formula & symmetry & case & theory & remark & result \\
\hline
Nb2CN & Pmm2 & neutral Nb vacancy (next to 2 C and 4 N), 32-atom cell & PBE & - & near-Fermi-level density of states (DOS, window half-width ≈ 0.4 eV) 0.503 states/eV per atom \\
In$_{3}$GaO$_{6}$ & R3, no. 146 & neutral Cu in an interstitial position ($\mathrm{Cu_{i}}$), cell size N$_{atoms}$ = 40 & PBE & - & computed energy gap between occupied and unoccupied states 0.000 eV \\
Mo$_{3}$CoB$_{3}$ & Cmcm, no. 63 & Pd at the Co position ($\mathrm{Pd_{Co}}$), 1 out of 6 & LDA & doubtful: it includes the strain energy of another functional's geometry & substitutional energy 1.5 eV \\
RuCoSi$_{2}$ & P2$_{1}$, no. 4 & - & PET-OMat-S (machine-learned potential) & - & softest optical mode frequency at q = 0 (negative if unstable) 139.9 1/cm \\